Computed values

HSE06 on r2SCAN geometries predicts that an O atom (bonded to 1 In, 1 Ga and 1 Zn; 3.35 Å from the defect) at an O vacancy holding one H (charge -1; as H on metal; the missing O was bonded to 2 In and 2 Zn; nearest metals In at 1.7 Å, Zn at 1.8 Å, In at 2.1 Å, Zn at 2.3 Å and Ga at 3.4 Å) in low-density amorphous InGaZnO₄ (5.24 g/cm³) (remark: such values missed their lab check; a learned potential made the glass; it may ionize in a larger cell; metals trap two of the electrons, and in HSE06 such forms are almost never as stable as charge +1; the sign means little, as η is near 1) has a quadrupole coupling C_Q of ¹⁷O of 3.34 MHz.